Ruddlesden–Popper K3Cd2F7 by LAK (remark: doubtful: it includes the strain energy of another functional's geometry) -> formation energy -2.85 eV/atom
TlSbSe2 in R-3m by RPA@r²SCAN (remark: doubtful: it includes the strain energy of another functional's geometry) -> formation energy -0.35 eV/atom
CdPbSeTe in P4/nmm, no. 129 by PET-MAD-S 1.6 (machine-learned potential) -> formation energy -0.51 eV/atom
NaCuSe in Cmme, no. 67 by WC (remark: doubtful: it includes the strain energy of another functional's geometry) -> formation energy -0.48 eV/atom
LaCoZn in P-62m by optB88-vdW (remark: doubtful: it includes the strain energy of another functional's geometry) -> formation energy -0.22 eV/atom
In5GaAs2Sb4 in Cm, no. 8 by PET-OMat-S (machine-learned potential) -> formation energy -0.14 eV/atom
Pd4NiAuSn2 in Pmmm by DFT (r2SCAN) -> formation energy -0.33 eV/atom
Hf3Pt2NiAl3 in P-62m, no. 189 by SevenNet-l3i5 (machine-learned potential) -> formation energy -0.92 eV/atom
CuAlF5 in Immm by DFT (PBEsol) -> formation energy -2.57 eV/atom
C10H10Cl4N2Pt in C2/m, no. 12 by PET-MAD-S 1.6+D3(BJ) (machine-learned potential) -> formation energy -0.24 eV/atom
P2TeSeS in C2/m, no. 12 by rev-vdW-DF2 -> formation energy 0.01 eV/atom
Hf2RuGe2 in P4/mbm, no. 127 by DFT (r2SCAN) -> formation energy -0.73 eV/atom
TaAu3 in I4/mmm by DFT (PBEsol) -> formation energy -0.03 eV/atom
Ta4Nb5 in P-3m1 by r²SCAN+SOC -> formation energy 0.00 eV/atom
HMnOCl in Cmc2_1, no. 36 by DFT (r2SCAN) -> formation energy -1.53 eV/atom
Ba2LaIrO6 in C2/m, no. 12 by vdW-DF-cx (remark: doubtful: it includes the strain energy of another functional's geometry) -> formation energy -2.57 eV/atom
LiTaSe3 in Pnma, no. 62 by MACE-MPA-0+D3(BJ) (machine-learned potential) (remark: doubtful: it relaxed to a cell whose proportions differ from the given one's by over 8%) -> formation energy -0.76 eV/atom
HfTi2C in Cmmm by RPA@r²SCAN -> formation energy -0.45 eV/atom
GaAlTe2 in P-6m2 by r²SCAN+D3(BJ) -> formation energy -0.42 eV/atom
RhSnTe in P2_1/c, no. 14 by hybrid DFT (HSE06) -> formation energy -0.69 eV/atom
VW4C3 in I4/mcm, no. 140 by PET-OMAD-S (machine-learned potential) -> formation energy 0.32 eV/atom
La2PdCuO6 in R-3 by WC (remark: doubtful: it includes the strain energy of another functional's geometry) -> formation energy -2.14 eV/atom
ZrNb3O6 in R-3, no. 148 by hybrid DFT (HSE06) -> formation energy -2.84 eV/atom
SrV2O4 in Cmcm, no. 63 by DFT (r2SCAN) -> formation energy -2.77 eV/atom
Cu2GaVS4 in I-4, no. 82 by DFT (PBEsol) -> formation energy -0.57 eV/atom
Sc2TiZnN in P4/mmm, no. 123 by DFT-LDA -> formation energy -1.11 eV/atom
BaIrRhO6 in P-31m, no. 162 by MACE-MPA-0 (machine-learned potential) -> formation energy -1.39 eV/atom
In3AlN2As2 in Pm by hybrid DFT (HSE06) (remark: doubtful: it includes the strain energy of another functional's geometry) -> formation energy -0.12 eV/atom
RuCo3Cu in R3m, no. 160 by DFT (PBEsol) -> formation energy 0.17 eV/atom
Sn2TiGe3Se12 in P1, no. 1 by DFT (PBEsol) -> formation energy -0.30 eV/atom
BaPtTeS6 in P-31m, no. 162 by DFT (PBEsol) -> formation energy -0.39 eV/atom
VTaMoIr in F-43m, no. 216 by hybrid DFT (HSE06) -> formation energy -0.43 eV/atom